Formula, Space group, Case, Method, Mean outward shift of the defect site's first shell of neighbours [Å], Largest shift of a host atom [Å]
NaCl-type LaSb, -, "neutral Sb vacancy defect, 32-atom simulation cell", r2SCAN, 0.069, 0.069
Ge3Si13, Pm, "neutral Ge-on-Si antisite (site 12 of 13), 32-atom cell", PBE, 0.037, 0.043
ordered BiSbSe₁.₅Te₁.₅, P1̄, "neutral Bi antisite on the Te site (3-fold site), 30-atom simulation cell", PBE+D3(BJ), -0.074, 0.114
ordered W₀.₂₅Mo₀.₇₅N, P3̄m1, "neutral W vacancy defect, 32-atom simulation cell", r2SCAN, -0.002, 0.109